DFT results

r2SCAN+rVV10 run on Fd-3m Co3O4(110) on R3c BiFeO3(11-20) finished: interface separation energy = 2.90 J/m2, shortest nearest-neighbor distance across the interface = 1.88 Å, interfacial dipole = -0.0884 eV
r2SCAN+rVV10 run on PtTeSe/Sb2Te3 van der Waals heterostructure finished: interlayer binding energy = 16.3 meV/Å², van der Waals gap = 3.37 Å, interfacial dipole = 0.222 eV
r2SCAN+rVV10 with HSE06 band edges run on P212121 Ag2SiO3(001) covered by I4/mcm BaTe2(100) finished: VBM of BaTe2 relative to Ag2SiO3 = 1.91 eV, CBM of BaTe2 relative to Ag2SiO3 = 0.971 eV
r2SCAN+rVV10 run on Pm-3m KTaO3(110)/P21/c Pb2O3(100) finished: interface separation energy = 0.793 J/m2, shortest nearest-neighbor distance across the interface = 2.40 Å, interfacial dipole = 0.0839 eV
r²SCAN run on Heusler Fe2TiGa finished: misfit strain for the best symmetry-preserving match to Si(111) = 5.5 %, minimum coincidence cell area A_min on Si(111) (misfit ≤ 2%) = 205 Å², ε_misfit for the best simple lattice match to Si(111) without symmetry breaking = 8.7 %, in-plane strain for the best simple epitaxial match to the silicon (111) substrate = 8.7 %
r2SCAN+rVV10 with HSE06 band edges run on SnS/WTeSe van der Waals heterostructure finished: CBM of SnS relative to WTeSe = 0.889 eV
r2SCAN+rVV10 run on F-43m ZnTe(100)/P4mm BaTiO3(100) finished: interface separation energy = 0.646 J/m2, shortest nearest-neighbor distance across the interface = 2.06 Å, interfacial dipole = 0.926 eV
r2SCAN+rVV10 run on P-6m2 TaN(10-11)/Pnma CuSbS2(001) (remark: this method failed a lab check: work of separation) finished: interface separation energy = 3.39 J/m2